an optimally tuned hybrid (PBE-based) predicts that CuLi₅S₃ [I-4m2] has a short-range HFX fraction αSR (tuned) of 27.7 % and a Wannier spread Ω of the orbital used for tuning of 0.60 Å².
r2SCAN+rVV10 predicts that AsBaNi [P-6m2] has a net spin moment of 0.0 Bohr magnetons per atom.
r2SCAN+rVV10 gives I₃MoNe [P-6] a calculated density of 4.66 g cm⁻³, a formation energy ΔEcp relative to the most competing phases of 44 meV per atom and a cohesive energy of the solid of 2.34 eV/atom.
DFT (r2SCAN) predicts that Cl₃Cs₂Rb [P-3m1] has a clamped-ion permittivity ε∞ computed with the r2SCAN functional of 2.35.